Relaxed structures from a DFT study of Fe on Al's site in GaAl7N8 (Cm)

They can include metastable forms and reference structures, such as a clean host or a free molecule. Learned potentials proposed many of the starting structures, and made any amorphous part.

A periodic cell (Al27FeGa4N32, charge +3, net moment 2 μB), relaxed in HSE06:
64
Lattice="-5.0094 -6.2314 -5.3961 5.0094 -6.2314 5.3961 -5.0098 -6.2314 5.3975" pbc="T T T"
Al -5.007 -7.863 -2.735
Al -7.515 -9.352 -1.796
N -4.393 -9.358 -1.828
N -4.284 -6.23 -1.801
Fe -2.512 -6.23 -1.801
Al -2.528 -9.407 -1.743
N -1.993 -6.23 -0.136
N -6.972 -9.361 0.017
Ga -5.029 -9.357 0.008
N -1.901 -9.359 0.01
N -1.901 -3.101 0.01
Al -5.01 -6.23 0.089
Al -7.548 -10.933 0.834
N -4.409 -10.935 0.935
Al -2.499 -10.919 0.914
N 0.609 -10.877 0.913
Al -2.534 -7.869 0.925
N -4.397 -7.768 0.922
N 0.598 -7.812 0.914
Al -2.534 -4.591 0.925
N 0.598 -4.648 0.914
N 0.609 -1.583 0.913
Al -4.918 -14.005 2.715
N -1.874 -14.017 2.717
Al -4.918 -10.918 2.715
N -1.874 -10.906 2.717
Al 0.002 -10.829 2.661
Al -5.008 -7.789 2.712
N -1.904 -7.785 2.681
Al -0.002 -7.771 2.7
N -1.904 -4.676 2.681
Al -0.002 -4.69 2.7
N -6.95 -13.914 2.77
N -6.95 -11.009 2.77
N -4.423 -15.567 3.595
N -4.351 -12.462 3.567
Al -2.455 -12.461 3.607
N -4.423 -9.356 3.595
Al -2.506 -9.34 3.6
N 0.616 -9.334 3.568
N -4.395 -6.23 3.559
Al -2.502 -6.23 3.578
N 0.593 -6.23 3.596
Al 2.491 -6.23 3.593
Al 2.482 -9.285 3.653
Al -5.005 -15.575 5.393
Ga -4.91 -12.461 5.386
N -1.881 -12.462 5.405
Al -5.005 -9.348 5.393
N -1.962 -9.33 5.414
Ga -0.019 -9.335 5.405
N -1.9 -6.23 5.385
Al 0.011 -6.23 5.393
N 3.043 -6.23 5.394
Ga 4.982 -6.23 5.38
Al -2.539 -7.758 6.231
Al -2.501 -14.026 6.306
Al -2.501 -10.897 6.306
N 0.612 -10.924 6.318
N 0.6 -7.757 6.331
Al 2.51 -7.772 6.311
N -1.901 -14.035 8.096
N -1.901 -10.888 8.095
Al 0.001 -10.903 8.108

A periodic cell (Al27FeGa4N32, charge +1, net moment 4 μB), relaxed in HSE06 with forces of up to 0.12 eV/Å left:
64
Lattice="-5.0094 -6.2314 -5.3961 5.0094 -6.2314 5.3961 -5.0098 -6.2314 5.3975" pbc="T T T"
Al -4.996 -7.835 -2.717
N -4.382 -9.355 -1.832
Al -2.489 -9.367 -1.791
N -4.392 -6.23 -1.774
Fe -2.5 -6.23 -1.797
Al -5.004 -12.462 0.001
Ga -5.02 -9.351 0.003
N -6.969 -9.34 -0.003
N -1.904 -9.349 0.005
N -1.998 -6.23 0.029
N -1.904 -3.111 0.005
Al -7.511 -10.906 0.879
N -4.392 -10.935 0.923
Al -2.494 -10.906 0.905
N 0.617 -10.872 0.914
N -4.399 -7.766 0.93
Al -2.514 -7.825 0.929
N 0.605 -7.811 0.917
Al -2.514 -4.635 0.929
N 0.605 -4.649 0.917
N 0.618 -1.588 0.914
N -6.919 -14.039 2.685
Al -4.994 -14.022 2.695
N -1.88 -14.011 2.707
N -6.92 -10.884 2.685
Al -4.994 -10.902 2.695
N -1.88 -10.911 2.707
Al 0.013 -10.857 2.679
Al -5.01 -7.792 2.712
N -1.901 -7.797 2.707
Al -0.001 -7.779 2.705
N -1.901 -4.664 2.708
Al -0.001 -4.681 2.705
N -4.415 -15.568 3.597
Al -2.506 -15.572 3.595
N -4.391 -12.462 3.558
Al -2.486 -12.462 3.601
N -4.416 -9.356 3.598
Al -2.507 -9.351 3.596
N 0.627 -9.337 3.565
Al 2.52 -9.324 3.605
N -4.387 -6.23 3.559
Al -2.489 -6.23 3.594
N 0.593 -6.23 3.599
Al 2.495 -6.23 3.593
Al -5.007 -15.574 5.395
Ga -4.996 -12.462 5.391
N -1.9 -12.462 5.399
N -1.96 -9.352 5.393
Al -5.008 -9.35 5.395
Ga -0.011 -9.341 5.4
N -1.902 -6.23 5.396
N 3.053 -6.23 5.395
Ga 5.002 -6.23 5.39
Al -0.005 -12.462 5.462
Al -2.498 -14.018 6.309
Al -2.498 -10.906 6.309
N 0.611 -10.926 6.325
Al -2.502 -7.785 6.276
N 0.617 -7.757 6.319
Al 2.516 -7.785 6.301
N -1.901 -14.011 8.101
N -1.901 -10.912 8.101
Al -0.001 -10.9 8.108

A periodic cell (Al27FeGa4N32, net moment 5 μB), relaxed in HSE06 with forces of up to 0.14 eV/Å left:
64
Lattice="-5.0094 -6.2314 -5.3961 5.0094 -6.2314 5.3961 -5.0098 -6.2314 5.3975" pbc="T T T"
Al -5.018 -7.795 -2.698
Al -2.488 -9.354 -1.799
N -4.386 -9.345 -1.836
N -4.476 -6.231 -1.794
Fe -2.507 -6.23 -1.805
Al -2.488 -3.105 -1.799
N -6.915 -12.462 0.003
Al -5.008 -12.461 0.003
Ga -0.003 -12.462 0.001
N -6.967 -9.339 -0.003
Ga -5.017 -9.344 0.001
N -1.905 -9.344 0.003
Al 0.003 -9.344 0.003
N -1.905 -3.116 0.002
Al 0.003 -3.115 0.003
N -1.936 -6.229 0.059
Al -7.509 -10.902 0.897
N -4.39 -10.934 0.915
Al -2.498 -10.899 0.903
N 0.614 -10.872 0.921
N -4.395 -7.759 0.926
Al -2.499 -7.798 0.919
N 0.618 -7.823 0.924
Al -2.501 -4.661 0.92
N 0.618 -4.637 0.924
N 0.614 -1.588 0.921
N -6.886 -14.067 2.672
Al -4.994 -14.025 2.696
N -1.909 -14.027 2.697
N -6.886 -10.856 2.673
Al -4.993 -10.898 2.696
N -1.908 -10.897 2.698
Al -0.008 -10.898 2.697
Al -5.009 -7.788 2.707
N -1.899 -7.796 2.713
Al 0.001 -7.788 2.703
N -1.9 -4.663 2.713
Al 0.001 -4.672 2.703
N -4.413 -15.579 3.603
Al -2.512 -15.575 3.596
N -4.384 -12.462 3.559
Al -2.477 -12.462 3.6
N -4.413 -9.344 3.602
Al -2.513 -9.348 3.595
N 0.622 -9.347 3.56
N -4.385 -6.229 3.561
Al -2.486 -6.23 3.596
N 0.591 -6.23 3.598
Al 2.495 -6.23 3.595
Ga -5 -12.461 5.404
N -1.914 -12.46 5.41
Al -0.009 -12.463 5.413
N -1.957 -9.353 5.391
Ga -0.007 -9.347 5.397
N 3.055 -6.23 5.396
Al -2.498 -14.016 6.311
Al -2.499 -10.906 6.311
N 0.614 -10.934 6.321
Al -2.5 -7.79 6.292
N 0.619 -7.757 6.311
Al 2.511 -7.792 6.298
N -1.9 -14.009 8.106
N -1.9 -10.914 8.107
Al 0.001 -10.903 8.102

A periodic cell (Al27FeGa4N32, charge -1, net moment 4 μB), relaxed in HSE06:
64
Lattice="-5.0094 -6.2314 -5.3961 5.0094 -6.2314 5.3961 -5.0098 -6.2314 5.3975" pbc="T T T"
Ga -5.005 -6.23 -5.393
Al -5.015 -7.784 -2.686
N -4.381 -9.344 -1.835
Al -2.477 -9.341 -1.813
N -4.579 -6.23 -1.781
Fe -2.517 -6.231 -1.807
Al -2.477 -3.119 -1.813
N -6.913 -12.461 0.002
Al -5.006 -12.462 0.003
N -6.962 -9.329 -0.016
Ga -5.014 -9.343 -0.002
N -1.901 -9.343 0.002
Ga -0.015 -6.23 0.003
N -1.901 -3.117 0.002
N -1.927 -6.23 0.134
Al -7.505 -10.892 0.903
N -4.385 -10.934 0.905
Al -2.499 -10.897 0.898
N 0.611 -10.874 0.923
N -4.402 -7.761 0.932
Al -2.5 -7.79 0.922
N 0.617 -7.824 0.927
Al -2.499 -4.67 0.922
N 0.617 -4.636 0.927
N 0.611 -1.587 0.922
N -6.851 -14.127 2.624
N -6.851 -10.796 2.624
Al -5 -14.026 2.694
N -1.916 -14.034 2.688
Al -5 -10.897 2.694
N -1.916 -10.889 2.688
Al -0.005 -10.908 2.71
Al -5.01 -7.788 2.71
N -1.896 -7.802 2.723
Al 0.002 -7.795 2.703
N -1.896 -4.658 2.723
Al 0.002 -4.665 2.703
N -4.408 -15.585 3.606
Al -2.514 -15.572 3.594
N -4.378 -12.462 3.561
Al -2.465 -12.462 3.598
Al -2.514 -9.351 3.593
N -4.408 -9.338 3.607
N 0.628 -9.347 3.561
N -4.381 -6.23 3.564
Al -2.482 -6.23 3.598
N 0.589 -6.23 3.595
Al 2.495 -6.23 3.597
Al -5.004 -15.576 5.402
N -1.927 -12.462 5.422
Al -0.016 -12.461 5.409
N -1.953 -9.363 5.38
Al -5.004 -9.348 5.403
Ga -0.005 -9.349 5.394
N 3.061 -6.23 5.395
Al -2.504 -14.018 6.313
Al -2.504 -10.905 6.313
N 0.607 -10.93 6.329
Al -2.495 -7.8 6.299
N 0.625 -7.758 6.301
Al 2.51 -7.794 6.294
N -1.899 -13.999 8.108
N -1.899 -10.924 8.109
Al 0 -10.904 8.106

A periodic cell (Al27FeGa4N32, charge -2, net moment 3 μB), relaxed in HSE06:
64
Lattice="-5.0094 -6.2314 -5.3961 5.0094 -6.2314 5.3961 -5.0098 -6.2314 5.3975" pbc="T T T"
Al -5.005 -7.782 -2.688
N -4.381 -9.35 -1.834
Al -2.473 -9.323 -1.813
N -4.74 -6.229 -1.783
Fe -2.652 -6.237 -1.823
Al -2.473 -3.137 -1.812
Ga -10.011 -12.461 0.009
Al -5.007 -12.461 0.002
N -1.945 -12.462 0.002
N -6.962 -9.329 -0.019
Ga -5.017 -9.343 -0.001
N -1.897 -9.345 0.003
Ga -0.015 -6.23 -0.013
N -1.896 -3.115 0.003
N -1.896 -6.229 0.16
Al -7.496 -10.9 0.925
N -4.381 -10.937 0.901
Al -2.499 -10.893 0.897
N 0.615 -10.871 0.917
N -4.4 -7.764 0.937
Al -2.492 -7.776 0.905
N 0.623 -7.83 0.929
Al -2.492 -4.683 0.906
N 0.623 -4.63 0.93
N 0.615 -1.588 0.917
N -6.823 -14.17 2.607
N -6.826 -10.757 2.61
N -1.92 -14.054 2.676
Al -5.002 -14.014 2.699
Al -5.003 -10.909 2.7
N -1.92 -10.869 2.675
Al 0.002 -10.907 2.708
Al -5.011 -7.793 2.712
N -1.897 -7.803 2.723
Al 0 -7.795 2.699
N -1.896 -4.657 2.723
Al 0 -4.665 2.699
N -4.403 -15.586 3.61
Al -2.514 -15.574 3.592
N -4.337 -12.462 3.56
Al -2.404 -12.461 3.6
N -4.404 -9.337 3.61
Al -2.515 -9.349 3.592
N 0.628 -9.341 3.562
N -4.38 -6.23 3.563
Al -2.48 -6.23 3.592
N 0.589 -6.23 3.593
Al 2.496 -6.23 3.6
Al -5.001 -15.575 5.402
Al -0.007 -12.461 5.409
N -1.953 -9.363 5.376
Al -5.001 -9.348 5.402
Ga -0.007 -9.348 5.394
N -1.9 -6.23 5.391
N -1.931 -12.462 5.45
Al -2.502 -14.022 6.321
Al -2.502 -10.901 6.321
N 0.61 -10.927 6.334
Al -2.487 -7.792 6.32
N 0.629 -7.755 6.296
Al 2.51 -7.798 6.293
N -1.899 -13.995 8.118
N -1.899 -10.928 8.118
Al -0.002 -10.899 8.109

A periodic cell (Al27FeGa4N32, charge -3, net moment 2 μB), relaxed in HSE06 with forces of up to 0.13 eV/Å left:
64
Lattice="-5.0094 -6.2314 -5.3961 5.0094 -6.2314 5.3961 -5.0098 -6.2314 5.3975" pbc="T T T"
Ga -5.004 -6.229 -5.386
Al -4.883 -7.751 -2.663
Fe -2.775 -6.564 -2.011
Al -7.469 -9.351 -1.786
N -4.44 -9.413 -1.825
Al -2.524 -9.21 -1.777
Al -2.481 -3.138 -1.807
N -4.712 -6.141 -1.73
N -1.943 -12.451 0
N -6.975 -9.357 0.022
Ga -5.036 -9.358 0.01
N -1.881 -9.359 0.019
Ga -0.036 -6.229 -0.033
N -1.907 -3.124 -0.001
N -1.918 -6.211 0.107
Al -2.519 -7.766 0.832
N -4.378 -10.945 0.912
Al -2.496 -10.89 0.903
N 0.594 -10.861 0.919
N -4.427 -7.763 0.947
N 0.617 -7.821 0.921
Al -2.507 -4.684 0.893
N 0.617 -4.642 0.918
N 0.554 -1.621 0.866
Al -7.519 -10.98 0.985
N -6.657 -14.224 2.575
Al -4.884 -14.025 2.69
N -1.871 -14.041 2.7
Al -5.012 -10.919 2.705
N -1.923 -10.858 2.688
Al -0.017 -10.869 2.705
N -6.833 -10.784 2.661
Al -5.02 -7.793 2.721
N -1.916 -7.797 2.685
Al -0.018 -7.788 2.686
N -1.905 -4.667 2.699
Al -0.015 -4.691 2.685
N -4.343 -15.592 3.623
N -4.305 -12.455 3.564
Al -2.378 -12.455 3.614
N -4.407 -9.345 3.598
Al -2.521 -9.327 3.6
N 0.618 -9.32 3.562
N -4.391 -6.221 3.559
Al -2.487 -6.231 3.574
N 0.592 -6.243 3.58
Al 2.493 -6.209 3.599
N -1.872 -6.223 5.346
Al -4.994 -15.57 5.392
Al -0.024 -12.441 5.448
Al -5.018 -9.371 5.382
N -1.973 -9.322 5.39
Ga -0.029 -9.321 5.406
Al 0.018 -6.236 5.389
N -1.934 -12.451 5.47
Al -2.506 -14.027 6.327
Al -2.506 -10.868 6.336
Al 2.568 -7.796 6.303
N 0.692 -7.749 6.28
N 0.596 -10.905 6.351
Al -2.538 -7.687 6.4
N -1.907 -13.992 8.128
N -1.917 -10.892 8.137
Al -0.018 -10.871 8.125

A periodic cell (Al27FeGa4N32, charge +2, net moment 1 μB), relaxed in HSE06:
64
Lattice="-5.0094 -6.2314 -5.3961 5.0094 -6.2314 5.3961 -5.0098 -6.2314 5.3975" pbc="T T T"
Al -4.996 -7.836 -2.713
Al -7.515 -9.351 -1.8
N -4.388 -9.357 -1.829
Al -2.513 -9.378 -1.762
N -4.306 -6.23 -1.794
Fe -2.502 -6.23 -1.794
N -2.003 -6.23 -0.099
N -6.972 -9.361 0.015
Ga -5.025 -9.355 0.007
N -1.902 -9.357 0.007
N -1.902 -3.103 0.007
Al -5.002 -6.23 0.059
Al -7.542 -10.929 0.862
N -4.406 -10.935 0.934
Al -2.5 -10.914 0.916
N 0.606 -10.876 0.917
N -4.399 -7.767 0.922
Al -2.527 -7.846 0.912
N 0.6 -7.81 0.913
N 0.6 -4.651 0.914
Al -2.527 -4.614 0.912
N 0.606 -1.584 0.917
Al -4.948 -14.007 2.715
N -1.874 -14.018 2.716
N -6.933 -13.923 2.746
N -6.933 -11 2.746
Al -4.948 -10.916 2.715
N -1.874 -10.905 2.716
Al 0.013 -10.856 2.683
Al -5.008 -7.789 2.709
N -1.903 -7.785 2.682
Al -0.001 -7.777 2.7
N -1.903 -4.676 2.682
Al -0.001 -4.684 2.7
N -4.419 -15.57 3.596
N -4.36 -12.462 3.568
Al -2.465 -12.461 3.604
N -4.42 -9.353 3.596
Al -2.505 -9.341 3.597
N 0.621 -9.335 3.567
Al 2.496 -9.314 3.634
N -4.394 -6.23 3.559
Al -2.498 -6.23 3.584
N 0.593 -6.23 3.596
Al 2.494 -6.23 3.592
Al -5.005 -15.576 5.396
Ga -4.953 -12.462 5.385
N -1.884 -12.462 5.403
Al -5.005 -9.347 5.396
N -1.962 -9.331 5.411
Ga -0.015 -9.336 5.403
N -1.903 -6.23 5.39
Al 0.008 -6.23 5.395
N 3.044 -6.23 5.395
Ga 4.987 -6.23 5.385
Al -2.501 -14.023 6.303
Al -2.501 -10.9 6.303
N 0.61 -10.925 6.319
Al -2.533 -7.762 6.258
N 0.603 -7.756 6.33
Al 2.509 -7.778 6.312
N -1.902 -14.035 8.096
N -1.902 -10.888 8.096
Al 0.001 -10.902 8.105

A periodic cell (Al27FeGa4N32, charge +2, net moment 3 μB), relaxed in HSE06 with forces of up to 0.11 eV/Å left:
64
Lattice="-5.0094 -6.2314 -5.3961 5.0094 -6.2314 5.3961 -5.0098 -6.2314 5.3975" pbc="T T T"
Al -4.999 -7.842 -2.72
N -4.386 -9.353 -1.828
Al -2.513 -9.376 -1.762
N -4.34 -6.23 -1.764
Fe -2.493 -6.23 -1.78
N -6.971 -9.354 0.01
Ga -5.024 -9.35 0.006
N -1.903 -9.346 0.01
N -2.014 -6.23 -0.005
N -1.903 -3.114 0.01
Al -5.001 -6.23 0.078
Al -7.534 -10.927 0.846
N -4.399 -10.935 0.921
Al -2.497 -10.914 0.904
N 0.608 -10.878 0.911
N -4.402 -7.772 0.933
Al -2.528 -7.836 0.935
N 0.601 -7.809 0.917
N 0.6 -4.651 0.917
Al -2.528 -4.624 0.935
N 0.608 -1.583 0.911
N -6.921 -13.951 2.688
Al -4.946 -14.004 2.697
N -1.877 -14.014 2.709
N -6.921 -10.972 2.687
Al -4.946 -10.919 2.696
N -1.877 -10.909 2.709
Al 0.011 -10.849 2.676
Al -5.011 -7.794 2.711
N -1.904 -7.795 2.7
Al -0.002 -7.778 2.702
N -1.904 -4.666 2.7
Al -0.002 -4.682 2.702
N -4.423 -15.563 3.596
Al -2.504 -15.575 3.6
N -4.367 -12.461 3.568
Al -2.467 -12.461 3.608
N -4.423 -9.36 3.596
Al -2.504 -9.348 3.6
N 0.623 -9.339 3.568
Al 2.497 -9.316 3.634
N -4.391 -6.23 3.555
Al -2.493 -6.23 3.583
N 0.593 -6.23 3.593
Al 2.488 -6.23 3.594
Al -5.007 -15.568 5.398
Ga -4.967 -12.462 5.394
N -1.884 -12.462 5.407
Al -5.007 -9.355 5.398
N -1.962 -9.337 5.407
Ga -0.015 -9.342 5.402
N -1.9 -6.23 5.381
Al 0.011 -6.23 5.387
N 3.052 -6.23 5.39
Ga 4.99 -6.23 5.379
Al -2.525 -7.764 6.242
Al -2.502 -14.021 6.304
Al -2.502 -10.902 6.304
N 0.607 -10.92 6.329
N 0.611 -7.757 6.318
Al 2.512 -7.778 6.301
N -1.902 -14.032 8.098
N -1.902 -10.891 8.097
Al -0.001 -10.898 8.107

A periodic cell (Al27FeGa4N32, charge +3, net moment 2 μB), relaxed in DD-RSH-CAM with forces of up to 0.14 eV/Å left:
64
Lattice="-5.0094 -6.2314 -5.3961 5.0094 -6.2314 5.3961 -5.0098 -6.2314 5.3975" pbc="T T T"
Al -5.012 -7.855 -2.732
N -4.395 -9.357 -1.831
Al -7.514 -9.347 -1.797
N -4.38 -6.23 -1.802
Fe -2.465 -6.23 -1.799
Al -2.53 -9.415 -1.75
Ga -5.026 -9.351 0.004
N -1.913 -9.358 0.011
N -6.972 -9.347 0.006
Al -0.005 -9.342 -0.003
N -1.941 -6.23 0.038
N -1.914 -3.103 0.011
Al -0.005 -3.118 -0.002
Al -7.552 -10.914 0.826
N -4.404 -10.935 0.921
Al -2.5 -10.918 0.91
N 0.603 -10.873 0.91
Al -2.537 -7.867 0.949
N -4.402 -7.766 0.924
N 0.603 -7.82 0.921
Al -2.537 -4.593 0.949
N 0.603 -4.64 0.92
N 0.604 -1.587 0.91
N -6.894 -14.048 2.688
Al -4.9 -14.019 2.701
N -1.886 -14.017 2.712
N -6.895 -10.875 2.688
Al -4.9 -10.904 2.701
N -1.887 -10.906 2.712
Al -0.003 -10.838 2.664
Al -5.006 -7.787 2.71
N -1.902 -7.789 2.702
Al -0.005 -7.773 2.704
N -1.902 -4.671 2.702
Al -0.005 -4.686 2.703
N -4.417 -15.574 3.6
N -4.374 -12.461 3.563
Al -2.463 -12.462 3.6
N -4.418 -9.35 3.601
Al -2.506 -9.345 3.598
N 0.614 -9.335 3.565
Al 2.479 -9.277 3.646
N -4.396 -6.23 3.56
Al -2.504 -6.23 3.583
N 0.589 -6.229 3.598
Al 2.484 -6.23 3.595
Ga -4.892 -12.462 5.397
N -1.896 -12.461 5.4
N -1.963 -9.345 5.402
Ga -0.017 -9.341 5.4
N -1.914 -6.23 5.391
Al 0 -6.231 5.395
N 3.041 -6.23 5.391
Ga 4.985 -6.23 5.383
Al -0.008 -12.461 5.477
Al -2.541 -7.777 6.222
Al -2.499 -14.023 6.307
Al -2.499 -10.9 6.308
N 0.608 -10.925 6.32
N 0.606 -7.757 6.317
Al 2.51 -7.773 6.306
N -1.899 -14.025 8.096
N -1.899 -10.899 8.096
Al 0.004 -10.905 8.106

A periodic cell (Al27FeGa4N32, charge +2, net moment 3 μB), relaxed in DD-RSH-CAM:
64
Lattice="-5.0094 -6.2314 -5.3961 5.0094 -6.2314 5.3961 -5.0098 -6.2314 5.3975" pbc="T T T"
Al -5.018 -7.854 -2.739
Al -2.521 -9.39 -1.759
N -4.39 -9.349 -1.832
N -4.448 -6.23 -1.804
Fe -2.468 -6.23 -1.758
N -6.966 -9.342 0
Ga -5.018 -9.346 0.007
N -1.905 -9.344 0.008
N -1.967 -6.23 0.046
N -1.905 -3.117 0.008
Al -5.008 -6.23 0.087
Al -7.534 -10.908 0.839
N -4.394 -10.935 0.917
Al -2.498 -10.91 0.902
N 0.609 -10.872 0.907
N -4.396 -7.767 0.931
Al -2.511 -7.818 0.943
N 0.609 -7.817 0.925
Al -2.511 -4.643 0.943
N 0.609 -4.643 0.925
N 0.609 -1.589 0.907
N -6.903 -14.028 2.664
Al -4.933 -14.011 2.692
N -1.893 -14.016 2.707
N -6.903 -10.896 2.664
Al -4.934 -10.912 2.692
N -1.893 -10.907 2.707
Al -0.009 -10.838 2.657
Al -5.001 -7.788 2.71
N -1.898 -7.798 2.715
Al 0 -7.779 2.705
N -1.897 -4.662 2.715
Al 0 -4.681 2.705
N -4.423 -15.566 3.596
Al -2.509 -15.577 3.598
N -4.39 -12.461 3.573
Al -2.481 -12.462 3.606
N -4.424 -9.356 3.596
Al -2.509 -9.346 3.598
N 0.619 -9.342 3.564
Al 2.488 -9.302 3.637
N -4.387 -6.23 3.559
Al -2.491 -6.23 3.588
N 0.595 -6.23 3.596
Al 2.49 -6.23 3.598
Al -5.006 -15.567 5.396
Ga -4.98 -12.462 5.419
N -1.892 -12.462 5.403
Al -5.006 -9.356 5.396
N -1.957 -9.35 5.396
Ga -0.009 -9.346 5.403
N -1.903 -6.23 5.391
Al 0.009 -6.23 5.393
N 3.05 -6.23 5.391
Ga 4.995 -6.23 5.382
Al -2.524 -7.784 6.236
Al -2.504 -14.024 6.306
Al -2.504 -10.9 6.306
N 0.613 -10.925 6.327
N 0.615 -7.756 6.314
Al 2.511 -7.782 6.298
N -1.895 -14.026 8.099
N -1.895 -10.897 8.099
Al 0.009 -10.903 8.106

A periodic cell (Al27FeGa4N32, charge +1, net moment 4 μB), relaxed in DD-RSH-CAM with forces of up to 0.17 eV/Å left:
64
Lattice="-5.0094 -6.2314 -5.3961 5.0094 -6.2314 5.3961 -5.0098 -6.2314 5.3975" pbc="T T T"
Al -5.011 -7.862 -2.732
N -4.382 -9.357 -1.836
Al -2.488 -9.372 -1.794
N -4.485 -6.23 -1.786
Fe -2.463 -6.23 -1.811
N -6.908 -12.462 0.005
Al -4.998 -12.461 0.003
N -6.964 -9.337 -0.004
Ga -5.013 -9.347 0
N -1.902 -9.347 0.008
N -1.902 -3.113 0.009
N -1.977 -6.23 0.055
Al -7.512 -10.897 0.879
N -4.395 -10.933 0.922
Al -2.5 -10.91 0.897
N 0.615 -10.869 0.914
N -4.4 -7.767 0.936
Al -2.511 -7.813 0.932
N 0.607 -7.816 0.924
Al -2.511 -4.648 0.931
N 0.607 -4.645 0.924
N 0.615 -1.591 0.913
N -6.908 -14.068 2.671
Al -4.99 -14.026 2.692
N -1.89 -14.017 2.704
N -6.908 -10.856 2.671
Al -4.99 -10.897 2.693
N -1.89 -10.906 2.704
Al -0.001 -10.83 2.664
Al -5.007 -7.785 2.716
N -1.898 -7.799 2.712
Al 0.001 -7.779 2.706
N -1.898 -4.661 2.711
Al 0.001 -4.682 2.707
N -4.419 -15.572 3.597
Al -2.513 -15.577 3.603
N -4.395 -12.462 3.559
Al -2.489 -12.462 3.599
N -4.419 -9.351 3.597
Al -2.512 -9.346 3.603
N 0.628 -9.334 3.56
Al 2.522 -9.32 3.603
N -4.381 -6.23 3.564
Al -2.487 -6.23 3.597
N 0.592 -6.23 3.598
Al 2.496 -6.23 3.591
Al -5.003 -15.571 5.395
Ga -4.988 -12.461 5.402
N -1.899 -12.462 5.401
Al -5.003 -9.353 5.395
N -1.954 -9.354 5.392
Ga -0.004 -9.344 5.396
N 3.055 -6.23 5.391
Ga 5.004 -6.23 5.391
Al -0.005 -12.462 5.484
Al -2.5 -14.021 6.308
Al -2.5 -10.902 6.308
N 0.609 -10.925 6.332
Al -2.503 -7.794 6.276
N 0.614 -7.759 6.318
Al 2.509 -7.782 6.294
N -1.897 -14.009 8.1
N -1.897 -10.914 8.099
Al 0.002 -10.907 8.112

A periodic cell (Al27FeGa4N32, net moment 5 μB), relaxed in DD-RSH-CAM:
64
Lattice="-5.0094 -6.2314 -5.3961 5.0094 -6.2314 5.3961 -5.0098 -6.2314 5.3975" pbc="T T T"
Al -5.02 -7.798 -2.699
Al -2.486 -9.36 -1.801
N -4.384 -9.344 -1.838
N -4.485 -6.23 -1.797
Fe -2.503 -6.23 -1.803
Al -2.486 -3.1 -1.801
N -6.913 -12.461 0.008
Al -5.003 -12.462 0.004
N -6.964 -9.336 -0.006
Ga -5.012 -9.344 -0.002
N -1.903 -9.345 0.005
N -1.903 -3.115 0.005
N -1.935 -6.23 0.071
Al -7.511 -10.895 0.895
N -4.392 -10.934 0.915
Al -2.502 -10.902 0.902
N 0.612 -10.872 0.922
N -4.399 -7.757 0.926
Al -2.503 -7.797 0.924
N 0.615 -7.823 0.927
Al -2.503 -4.663 0.924
N 0.616 -4.637 0.927
N 0.612 -1.588 0.922
N -6.882 -14.076 2.668
Al -4.992 -14.027 2.695
N -1.91 -14.027 2.698
Al -4.992 -10.895 2.695
N -1.91 -10.896 2.697
Al -0.011 -10.894 2.697
N -6.882 -10.847 2.668
Al -5.006 -7.783 2.707
N -1.897 -7.797 2.715
Al 0.003 -7.791 2.704
N -1.897 -4.663 2.715
Al 0.003 -4.669 2.704
N -4.414 -15.582 3.601
Al -2.514 -15.575 3.597
N -4.392 -12.461 3.559
Al -2.485 -12.461 3.596
N -4.414 -9.341 3.601
Al -2.514 -9.348 3.597
N 0.626 -9.347 3.558
N -4.381 -6.23 3.562
Al -2.485 -6.23 3.599
N 0.591 -6.23 3.597
Al 2.496 -6.23 3.596
Al -5.003 -15.576 5.402
Ga -4.998 -12.461 5.408
N -1.916 -12.462 5.407
Al -0.01 -12.461 5.412
N -1.955 -9.355 5.39
Al -5.003 -9.347 5.402
Ga -0.002 -9.348 5.394
N 3.056 -6.23 5.396
Ga 5.009 -6.23 5.395
Al -2.503 -14.018 6.308
Al -2.503 -10.905 6.308
N 0.611 -10.934 6.323
Al -2.502 -7.797 6.291
N 0.617 -7.758 6.311
Al 2.507 -7.789 6.299
N -1.898 -14.005 8.102
N -1.898 -10.917 8.102
Al 0.003 -10.909 8.103

A periodic cell (Al27FeGa4N32, charge -1, net moment 4 μB), relaxed in DD-RSH-CAM:
64
Lattice="-5.0094 -6.2314 -5.3961 5.0094 -6.2314 5.3961 -5.0098 -6.2314 5.3975" pbc="T T T"
Al -5.021 -7.784 -2.687
N -4.38 -9.342 -1.838
Al -2.475 -9.346 -1.817
N -4.594 -6.231 -1.782
Fe -2.506 -6.23 -1.803
Al -2.474 -3.114 -1.817
Ga -10.012 -12.462 0.004
N -6.913 -12.461 0.006
Al -5.005 -12.462 0.003
N -6.962 -9.325 -0.018
Ga -5.011 -9.341 -0.004
N -1.902 -9.342 0.002
Ga -0.012 -6.23 0.009
N -1.902 -3.117 0.002
N -1.921 -6.231 0.158
Al -7.505 -10.884 0.9
N -4.385 -10.935 0.903
Al -2.502 -10.898 0.896
N 0.61 -10.872 0.925
N -4.403 -7.758 0.933
Al -2.5 -7.789 0.93
N 0.618 -7.828 0.93
Al -2.498 -4.671 0.93
N 0.619 -4.632 0.93
N 0.611 -1.588 0.924
N -6.844 -14.144 2.613
N -6.844 -10.779 2.613
Al -4.998 -14.031 2.69
N -1.922 -14.035 2.686
Al -4.998 -10.892 2.69
N -1.921 -10.888 2.686
Al -0.012 -10.908 2.71
Al -5.009 -7.785 2.71
N -1.895 -7.804 2.728
Al 0.003 -7.797 2.705
N -1.895 -4.656 2.729
Al 0.003 -4.663 2.704
N -4.408 -15.588 3.606
Al -2.515 -15.571 3.595
N -4.385 -12.462 3.558
Al -2.47 -12.462 3.596
Al -2.515 -9.352 3.595
N -4.407 -9.335 3.606
N 0.63 -9.35 3.558
N -4.378 -6.23 3.562
Al -2.481 -6.23 3.6
N 0.589 -6.23 3.594
Al 2.495 -6.23 3.597
Al -5.003 -15.576 5.403
N -1.934 -12.462 5.422
Al -0.022 -12.461 5.408
N -1.953 -9.366 5.378
Ga -0.002 -9.351 5.392
Al -5.003 -9.347 5.403
N 3.061 -6.23 5.394
Al -2.506 -14.019 6.313
Al -2.505 -10.904 6.313
N 0.608 -10.932 6.33
Al -2.495 -7.807 6.296
N 0.625 -7.757 6.3
Al 2.508 -7.793 6.292
N -1.898 -13.995 8.108
N -1.898 -10.928 8.108
Al 0 -10.907 8.106
